indium zinc oxide (amorphous, 1 In per 2 Zn), Zn atom (bonded to 4 O; 3.69 Å from the defect) at an O vacancy holding one H (charge -1; as H on metal; the missing O was bonded to 1 In and 3 Zn; nearest metals In at 1.9 Å, Zn at 1.9 Å, Zn at 2.3 Å, Zn at 2.4 Å and Zn at 3.6 Å)
functional: r2SCAN
remark: such values missed their lab check; a learned potential made the glass; it may ionize in a larger cell; metals trap two of the electrons, and in HSE06 such forms are almost never as stable as charge +1
quadrupole coupling C_Q of ⁶⁷Zn: -19.9 MHz
field-gradient asymmetry η: 0.65

surface dissociation step Ti(NH2)Cl* + * → Ti(NH2)* + Cl* on N/Ti-terminated TiN(100)
functional: rev-vdW-DF2
remark: this method puts whole depositions too far uphill
reaction energy (each species adsorbed separately): 1.62 eV

SiF3⁻ + NCO channel of dissociative attachment to SiF3(NCO) in the gas phase
functional: ωB97M-V//ωB97X-D3(BJ)
remark: not checked against measurements
thermochemical threshold energy at 0 K: 2.98 eV

bilayer-stepped 4H-SiC(000-1), otherwise H-saturated, reaction N2(g) → N2* (addition to dangling bonds; one N atom bonds to each site) at an atom of a step's edge and a top atom bonded to it (bare Si and bare C), A = 2.62 nm² per surface cell
functional: transition-state theory on r²SCAN+rVV10
remark: this method missed its lab check on barriers
log10 of the rate of crossing the barrier in s⁻¹ (from the gas at 1 Torr, per free site, 1100 °C): -1.9
log10 of the rate of crossing the barrier in s⁻¹ (from the gas at 1 Torr, per free site, 1350 °C): -1.2
log10 of the rate of crossing the barrier in s⁻¹ (from the gas at 1 Torr, per free site, 1600 °C): -0.7